First-principles data

| compound | symmetry | functional | elongation of the equilibrium shape | flatness of the equilibrium shape | share of the equilibrium shape on its main form of face [%] | mean surface energy of the equilibrium shape [J/m²] | formation energy of a 5 nm particle [eV per atom] | sphericity of the equilibrium shape |
|---|---|---|---|---|---|---|---|---|
| La2O5Sr2 | #64 | r²SCAN | 1.019 | 1.05 | 26 | 0.99 | -3.184 | 0.95 |